First-principles data

Task: estimate the r²SCAN+rVV10 result for the reaction B-N + NH3 → B-NH2 + H-N of one molecule with one B-N bond in amorphous SiBCN with 8% H (modelled as Si28B24N54C8H10) (at one 1.46 Å bond picked for a low transition state, with the attacked B bonded to 1 N and 2 C, and the leaving N to 1 B and 2 Si at angles of 98° and 130° to the bond, in the product) (remark: the glass is a bond-switching model; the attacked bond doesn't fully break).
Answer: Bader charge of the attacked B 1.93 e, Bader charge of the leaving N -2.04 e, Bader charge of the molecule's N -1.63 e and Bader charge of the transferred H 0.49 e

Task: estimate the r²SCAN+rVV10 result for the reaction B-O + H2O → B-OH + H-O of one molecule with one B-O bond in borosilicate glass with four B to 15 Si (modelled as Si30B8O72) (at one 1.36 Å bond picked as typical, with the attacked B bonded to 3 O, and the leaving O to 1 B and 1 Si at an angle of 150° to the bond, with the molecule beside it, before it reacts) (remark: the glass is a bond-switching model).
Answer: Bader charge of the attacked B 2.46 e, Bader charge of the leaving O -1.64 e, Bader charge of the molecule's O -1.31 e and Bader charge of the transferred H 0.66 e

Task: estimate the r²SCAN+rVV10 result for the reaction B-N + HF → B-F + H-N of one molecule with one B-N bond in non-crystalline sp² BN (initial state with the molecule next to one 1.46 Å bond chosen for a low-lying saddle point, target B bound to 3 N, departing N bound to 3 B at 95° and 139° from the bond) (remark: the glass is a bond-switching model).
Answer: Bader charge of the attacked B 2.28 e, Bader charge of the leaving N -2.24 e, Bader charge of the molecule's F -0.80 e and Bader charge of the transferred H 0.70 e